Simulation summary

## Nb$_{3}$P$_{4}$ (niobium phosphide) (space group P6$_{3}$/mmc)
r2SCAN+rVV10 results
density: 5.78 g/cm³
energy above competing phases: 91 meV/atom
cohesive energy: 5.82 eV/atom
states at Fermi level: 0.38 per eV per atom

## RhGa3P2 (space group Cmc21)
r2SCAN+rVV10 results
energy of formation: -0.32 eV/atom